With r2SCAN+U, we obtain for Cu2O(SeO4) (C2/m) an average Cu Bader charge of 1.28 e, an average Se Bader charge of 2.97 e and an average O Bader charge of -1.11 e.
Calculations on Nb4SbS8 (P6_3/mmc, #194) with r2SCAN meta-GGA yield an ε2 at 3 eV excluding the intraband (Drude) term of 11 and an ε2 at 5 eV excluding the intraband (Drude) term of 11.
With r2SCAN meta-GGA, we obtain for Zr2Rh3Si (R-3m, #166) an occupation n_4d per Zr atom of 2.9, an occupied Zr 4d band center relative to the Fermi level of -2.66 eV, an occupation n_4d per Rh atom of 8.3, an occupied Rh 4d band center relative to the Fermi level of -3.24 eV, an occupation n_3p per Si atom of 2.9 and an occupied Si 3p band center relative to the Fermi level of -4.23 eV.
With r2SCAN + spin-orbit coupling, we obtain for scheelite SrWO4 a VB spin splitting of 0.00 meV, a valence-band linear Rashba/Dresselhaus spin-splitting coefficient of 0.00 eV Å, a conduction-band spin splitting of 0.00 meV and a SOC-induced spin-splitting parameter α (conduction band) of 0.00 eV Å.
Calculations on RbPuOsO6 (Imma, #74) with r2SCAN meta-GGA yield a net magnetization of 0.26 T and a spin polarisation at the Fermi level of 14 %.
With r2SCAN + spin-orbit coupling, we obtain for Ag3HS2 (R-3m, #166) a VB spin splitting of 0.00 meV, a valence-band linear Rashba/Dresselhaus spin-splitting coefficient of 0.00 eV Å, a conduction-band spin splitting of 0.00 meV and a SOC-induced spin-splitting parameter α (conduction band) of 0.00 eV Å.
With r2SCAN+rVV10, we obtain for CsMnSe2 (C2/c) a mean Bader basin volume V_Bader of Cs of 38.5 Å³, a mean Bader basin volume V_Bader of Mn of 13.3 Å³ and a mean Bader basin volume V_Bader of Se of 38.4 Å³.
With r2SCAN+rVV10, we obtain for CaTe2 (I4/mcm, #140) an elastic modulus c11 of 71.3 GPa, an elastic modulus c12 of 51.1 GPa, an elastic modulus c13 of 17.4 GPa, an elastic modulus c33 of 64.7 GPa, an elastic modulus c44 of 23.3 GPa and an elastic modulus c66 of 54.7 GPa.
Calculations on Ba2LaF7 (P2_1/c, #14) with r2SCAN meta-GGA yield a density of states effective mass for electrons of 13 m0, a NC (300 K) of 1.2e+21 cm^-3, an energy distance from the lowest conduction band to the next of 0.00 eV, a hole eff. mass of 5.0 m0, a hole DOS mass mdh of 4.3 m0 and a Nv at 300 K of 2.2e+20 cm^-3.
Calculations on K3IrCl7 (Cm, #8) with HSE06 hybrid DFT yield a calculated minimum vertical gap between the valence and conduction bands of 1.38 eV.
With r2SCAN meta-GGA, we obtain for Sr2Ga2O5 (Pbca, #61) an energy spacing of the two uppermost valence bands of 0.00 eV.
With HSE06 hybrid DFT, we obtain for In3UBr7 (P1, #1) a magnitude of the largest U magnetic moment within atomic spheres of 1.95 μ_B.
With r2SCAN meta-GGA, we obtain for Y6MgSi2Se14 (P3, #143) a me* of 0.91 m0.
Calculations on RbNdW2O8 (C2/c, #15) with r2SCAN meta-GGA yield a formation energy per atom of -2.75 eV/atom.
With r2SCAN meta-GGA, we obtain for Ni4ZnAl3 (P4/mmm, #123) a shear elastic modulus of 71.7 GPa, a Young's modulus of 189 GPa, a Poisson ratio of 0.32, a crystallographic density Dx of 6.76 g cm⁻³, a bulk modulus of 175 GPa and a universal anisotropy index A^U of 3.4.
With r2SCAN meta-GGA, we obtain for ScWB3 (Cmcm, #63) a bulk modulus B0 of 263 GPa.